DFT results

compound, space group, theory, result
In3CrO6, "R-3, #148", r²SCAN+DMFT at 600 K with no U on the anions, photon energy at which an insulator's absorption reaches 5 per μm by DMFT 2.7 eV; solar absorptance of an insulator's 200 nm film by DMFT 23 %; absorption coefficient at 633 nm by DMFT 1.0 per μm; reflectance at 633 nm by DMFT 17 %
mikasaite (Fe2(SO4)3), -, PBEsol+DMFT at 600 K with no U on the anions, photon energy at which an insulator's absorption reaches 5 per μm by DMFT 4.9 eV; absorption coefficient at 633 nm by DMFT 0.0 per μm; reflectance at 633 nm by DMFT 6 %; gap of the paramagnet in DMFT's optics 4.3 eV; solar absorptance of a 200 nm film by DMFT 0.0 %
PdAs2O6, "P-31m, #162", r²SCAN+DMFT at 600 K with no U on the anions, photon energy at which an insulator's absorption reaches 5 per μm by DMFT 1.9 eV; solar absorptance of an insulator's 200 nm film by DMFT 32 %; absorption coefficient at 633 nm by DMFT 5.2 per μm; reflectance at 633 nm by DMFT 18 %; paramagnet's gap in DMFT's optics 1.7 eV
Li5Mn6O12, P1, PBEsol+DMFT at 600 K with no U on the anions, photon energy at which an insulator's absorption reaches 5 per μm by DMFT 2.5 eV; absorption coefficient at 633 nm by DMFT 3.0 per μm; reflectance at 633 nm by DMFT 17 %; gap of the paramagnet in DMFT's optics 1.4 eV; solar absorptance of an insulator's 200 nm film by DMFT 34 %
zincblende CoO, -, PBEsol+DMFT at 600 K with no U on the anions, photon energy at which an insulator's absorption reaches 5 per μm by DMFT 2.8 eV; absorption coefficient at 633 nm by DMFT 2.6 per μm; reflectance at 633 nm by DMFT 12 %; gap of the paramagnet in DMFT's optics 1.0 eV; solar absorptance of an insulator's 200 nm film by DMFT 33 %
BaCo2(PO4)2, "P-3, #147", PBEsol+DMFT at 600 K with no U on the anions, photon energy at which an insulator's absorption reaches 5 per μm by DMFT 5.2 eV; absorption coefficient at 633 nm by DMFT 0.0 per μm; reflectance at 633 nm by DMFT 6 %; gap of the paramagnet in DMFT's optics 3.9 eV; solar absorptance of an insulator's 200 nm film by DMFT 0.00 %
CaMnTe2, R-3m, r²SCAN+DMFT at 600 K with no U on the anions, photon energy at which an insulator's absorption reaches 5 per μm by DMFT 2.8 eV; solar absorptance of a 200 nm film by DMFT 12.9 %; absorption coefficient at 633 nm by DMFT 0.0 per μm; reflectance at 633 nm by DMFT 22 %; gap of the paramagnet in DMFT's optics 2.1 eV
Fe2(C2O4)(HPO4)2·4H2O, "P2_1/c, #14", PBEsol+DMFT at 600 K with no U on the anions, photon energy at which an insulator's absorption reaches 5 per μm by DMFT 4.6 eV; absorption coefficient at 633 nm by DMFT 0.0 per μm; reflectance at 633 nm by DMFT 6 %; gap of the paramagnet in DMFT's optics 2.7 eV; solar absorptance of an insulator's 200 nm film by DMFT 1 %